Computed values

With r²SCAN+rVV10, we obtain for ScGaTe2 (#166) a mean Bader basin volume (Sc) of 12.1 Å³, a mean Bader basin volume (Ga) of 21.2 Å³ and a mean Bader basin volume (Te) of 38.6 Å³. Calculations on Cs3Ca2F7 (#139) with r²SCAN yield a bulk modulus of 43 GPa. Calculations on CsFeVF6 (#74) with r²SCAN+U yield an electrons per atom (filled shells, F 2p) of 5.7 and a band centre from the valence band top (filled shells, F 2p) of -5.35 eV. Calculations on Ag3IrI2Cl6 (#12) with r²SCAN+rVV10 yield a mean Bader charge (Ag) of 0.58 e, a mean Bader charge (Ir) of 1.17 e, a mean Bader charge (I) of -0.13 e and a mean Bader charge (Cl) of -0.44 e.